Computed values

Calculations on one Mg atom on defect-free freestanding single-layer 1H-MoTe2 with HSE06+rVV10 on r2SCAN+rVV10 geometries (remark: not checked against measurements) yield a barrier to pass through the sheet from where it lands of 1.74 eV.
With optB88-vdW//rev-vdW-DF2, we obtain for the reaction SiH3F* → SiH2F* + H* on Ru/Si-terminated CsCl-type RuSi(110) (remark: the same calculation in rev-vdW-DF2 missed its lab check; it probably has a faster way to split) an activation barrier from the adsorbed reactant of 0.37 eV and an energy of the transition state relative to the gas-phase reactant of -1.11 eV.
Calculations on the gas-phase reaction TiHBr3 → TiBr2 + HBr with PBE0-D3(BJ) (remark: not checked against measurements; the saddle lies below the separated products; the functionals disagree widely; the products need a change of spin) yield an activation enthalpy at 298 K (one step) of 199.2 kJ/mol and an activation entropy at 298 K and 1 bar (one step) of 26 J/(mol K).
With r2SCAN+rVV10, we obtain for MoO2Cl2 adsorbed on a full inhibitor layer of butanethiol (bound by BuSH → C4H9S* + ½ H2; 5.4 per nm²), less one molecule per cell, on bare platinum(111) (1.67 nm² surface unit cell) (remark: it binds more strongly between the inhibitors; the adsorbed precursor is ionized, so this holds only at about one per cell) a shortest distance from the molecule's Cl to the surface's Pt of 3.39 Å, a height of the precursor's Mo above the undisturbed layer's top heavy atom of -1.5 Å and a net Bader charge of the adsorbed molecule of -0.50 e.
With r2SCAN+rVV10//rev-vdW-DF2, we obtain for the surface reaction CH3CCH_ads → CH3C_ads + CH_ads at the Al/Ni-terminated (110) surface of NiAl (remark: not checked against measurements) a reaction energy (each species adsorbed separately) of 0.72 eV.
Calculations on an ordered monolayer of the carboxylic acid C12H24O2 (R-COOH → RCOO* + H*, R = undecyl, H* on a surface anion) on bare Cu2O(111) surface with rev-vdW-DF2 (remark: not checked against measurements; a non-stoichiometric surface may be more stable; a small difference, which magnifies errors; at one density or more, not every molecule is bonded to the surface; at one density or more, protons moved, so the layer isn't quite the equation's product; at one density or more, includes a rearrangement of the surface) yield a reaction energy per added molecule (on going from 3.23 to 4.84 per nm², negative if favourable) of -1.7 eV.
Calculations on the reaction CH3I* → CH3* + I* on Al-terminated Al3Ta(110) with harmonic transition-state theory on RPBE//rev-vdW-DF2 yield a log10 of the forward rate constant in s⁻¹ (200 °C) of 6.0, a log10 of the forward rate constant in s⁻¹ (300 °C) of 7.2, a log10 of the forward rate constant in s⁻¹ (400 °C) of 8.0, a log10 of the backward rate constant in s⁻¹ (300 °C, per site at unit coverages) of -7.1 and a log10 of the reaction probability per collision from the gas (300 °C) of -7.8.
With r2SCAN+rVV10, we obtain for the antipolar Pbca phase of Hf0.5Zr0.5O2 with Ca substituted on 3.12% of the cation sites and 1.56% of the O sites vacant for charge compensation (Zr16Hf15CaO63 SQS supercell, one configuration, matched to the polar phase's (111) plane at +2% biaxial strain, own lowest-energy orientation) a volume per cation site of 34.39 Å³ and a mean in-plane stress (positive if tensile) of 7.8 GPa.
With HSE06, we obtain for zirconium atom replacing molybdenum next to a missing sulfur atom in a free-standing 2H-MoS2 monolayer (remark: the spin is unsure; such sites, shapes and spins missed their lab check) a net spin moment (charge +1) of 3 μB and a net spin moment (charge 0) of 2 μB.
Calculations on the gas-phase dissociative ionization e⁻ + ZrCl3(OiPr) → ZrCl2(OiPr)⁺ + Cl + 2 e⁻ with PBE0-D3(BJ)//ωB97X-D3(BJ) (remark: not checked against measurements) yield a thermochemical threshold energy at 0 K of 11.92 eV.
Calculations on an In atom (bonded to 5 O and 1 H; to 5 O without the defect; 2.12 Å from the defect) at an O vacancy holding one H (charge +1; as H on metal; the missing O was bonded to 4 In; nearest metals In at 2.1 Å, In at 2.2 Å, In at 2.3 Å, Ga at 3.3 Å and In at 3.6 Å) in amorphous indium-gallium oxide (1:2 In:Ga) with LAK on r2SCAN geometries (remark: such values missed their lab check, which had only other elements; a learned potential made the glass) yield a quadrupole coupling C_Q of ¹¹⁵In of 159 MHz.
Calculations on interstitial Ni at the C core of the basal 30° Shockley partial in carborundum (P6_3mc) (4H polytype, Burgers vector 1/3⟨1-100⟩, line along ⟨11-20⟩, glide plane (0001), core structure: glide set, with its core atoms paired along the line, one defect per 12.3 Å of line) with HSE06 on r2SCAN geometries (remark: not checked against measurements) yield a transition level above the bulk valence band (+1/0, in the bulk) of 0.70 eV.
Calculations on the reaction HCl(g) → HCl(surface, split or whole) on initially bare wurtzite ZnO(10-10), after adsorbing 0.7 HCl per nm² (1.34 nm² cell) with HSE06//r2SCAN+rVV10 (remark: not checked against measurements) yield a mean reaction energy (from zero up to this coverage) of -1.99 eV.
With r2SCAN ΔSCF on r2SCAN+rVV10 geometries, we obtain for a surface Co atom (bonded to 7 Si, and to Si of the adsorbate; 0.5 Å below the adsorbate-free surface's top heavy atom) beside reacted SiH2I2 (split into SiH2 (on Co and Si) and 2 × I (on Co and Si)) on clean CoSi2(111) with the surface stacking sequence Si/Co/Si (coverage = 0.91/nm2) (remark: its lab check passed, but had no case like this; other products may be lower) a core-level Co 2p3/2 binding-energy shift (relative to the substrate's own line) of 0.01 eV, an initial-state part of the Co 2p3/2 shift (relative to the substrate's own line) of 0.14 eV and a final-state (screening) part of the Co 2p3/2 shift (relative to the substrate's own line) of -0.13 eV.
Calculations on the reaction Co(iPr-dad)2* → Co(CH3CH(CH3)NCHCNCH(CH3)CH3)(iPr-dad)* + H* on Co/Si-terminated CoSi(100) (iPr-dad: 1,4-diisopropyl-1,4-diazabutadiene) with harmonic transition-state theory on RPBE//rev-vdW-DF2 yield a log10 of the backward rate constant in s⁻¹ (300 °C, per site at unit coverages) of -0.3 and a log10 of the reaction probability per collision from the gas (300 °C) of -16.6.
Calculations on interstitial Cu in alpha-quartz SiO2 (P3221) (net spin 1 μB at charge 0 and 0 μB at charge -1, in a metastable form at charge 0) with HISS (remark: one charge is never the lowest (negative U)) yield a mass-weighted displacement ΔQ between the charge states (0/-1) of 3.95 amu^½ Å and a largest displacement of an atom between the charge states (0/-1) of 0.34 Å.